compound	functional	remark	result
film of La3Pt on amorphous HfO2	r2SCAN	a learned potential made the glass; this method failed a lab check: effective work function on HfO₂	WF_eff 3.30 eV
Pt3Co on amorphous SiO2	r2SCAN	a learned potential made the glass	WF_eff 5.08 eV; work function Φ of the detached electrode 5.37 eV; unrelaxed work of separation 0.373 J/m^2
film of IrV on amorphous Al2O3	r2SCAN	a learned potential made the glass; this method failed a lab check: effective work function on HfO₂	WF_eff 4.24 eV
film of Tl on amorphous Al2O3	r2SCAN	a learned potential made the glass; this method failed a lab check: effective work function on HfO₂	WF_eff 3.78 eV
film of TaSi3 on amorphous ZrO2	r2SCAN	a learned potential made the glass; this method failed a lab check: effective work function on HfO₂	WF_eff 4.00 eV
film of TaSi3 on amorphous Al2O3	r2SCAN	a learned potential made the glass; this method failed a lab check: effective work function on HfO₂	WF_eff 4.15 eV
film of Hf on amorphous HfO2	r2SCAN	a learned potential made the glass; this method failed a lab check: effective work function on HfO₂	WF_eff 3.45 eV
BiPt on amorphous HfSiO4	r2SCAN	a learned potential made the glass; this method failed a lab check: effective work function on HfO₂	WF_eff 4.31 eV